* unpassivated Pd(111) surface, reaction CoCp(CO)2 → Co(C5H5)(CO)* + CO* (dissociative adsorption), 1.05 nm² surface cell: r2SCAN+rVV10 (remark: r2SCAN+rVV10's magnetism here may be an artefact) QTAIM (Bader) charge of the reacting Pd atom at the transition state 0.04 e, QTAIM (Bader) charge of the reacting Co atom at the transition state 0.68 e, QTAIM (Bader) charge of the reacting C atom at the transition state 0.83 e